Computed values

[r²SCAN] Tm4As3S3 [P4mm]: average volume per atom = 21.3 A^3/atom